## Ni2O(PO4) (I41/amd), (101) surface, ending in O over 3 Ni and, on the other side, ending in O over 3 O
DFT (r2SCAN) results
surface energy γ̄ (mean of top and bottom surfaces): 1.68 J m-2
mean tensile surface stress τ (in-plane average): 1.9 N/m

## Pd2Te3 (P-3m1, No. 164), (10-11) surface plane, Te-terminated, with Pd and Te beneath
r2SCAN+rVV10 results
surface energy γ̄ (mean of top and bottom surfaces): 0.69 J m-2
mean tensile surface stress τ (in-plane average): 1.5 N/m

## Cu2BS3 (Cc, No. 9), (001) surface plane, Cu2B-terminated, with 2 S beneath and, on the other side, S-terminated, with 2 S beneath
DFT (r2SCAN) results
surface energy γ̄ (mean of top and bottom surfaces): 0.48 J m-2
mean tensile surface stress τ (in-plane average): 0.7 N/m

## Pd3SrBa7 (Cm, No. 8), (110) surface plane, BaSr-terminated, with 2 Ba beneath and, on the other side, Pd-terminated, with 2 Ba beneath
r2SCAN+rVV10 results
surface energy γ̄ (mean of top and bottom surfaces): 0.48 J m-2
mean tensile surface stress τ (in-plane average): 0.0 N/m

## In3Ni2La3 (C2/m, No. 12), (001) surface plane, In-terminated, with La beneath and, on the other side, La-terminated, with Ni beneath
DFT (r2SCAN) results
surface energy γ̄ (mean of top and bottom surfaces): 0.93 J m-2
mean tensile surface stress τ (in-plane average): 0.7 N/m

## spinel magnesium manganese(III) oxide (I41/amd, No. 141), (001) surface plane, terminated by a half-occupied layer of Mg, with Mn2O4 beneath
r2SCAN+U results
surface energy γ̄ (mean of top and bottom surfaces): 0.85 J m-2
filled surface-state position with respect to the VB maximum: 0.29 eV
mean tensile surface stress τ (in-plane average): 1.3 N/m

## In8CoHo2 (P4/mmm, No. 123), (001) surface plane, terminated by 2 In, with HoIn beneath and, on the other side, HoIn-terminated, with 2 In beneath
DFT (r2SCAN) results
surface energy γ̄ (mean of top and bottom surfaces): 0.85 J m-2
mean tensile surface stress τ (in-plane average): 1.7 N/m

## CdPt3 (Cmmm, No. 65), (110) surface plane, PtCd-terminated, with 2 Pt beneath and, on the other side, terminated by 2 Pt, with PtCd beneath
DFT (r2SCAN) results
surface energy γ̄ (mean of top and bottom surfaces): 1.37 J m-2
mean tensile surface stress τ (in-plane average): 3.8 N/m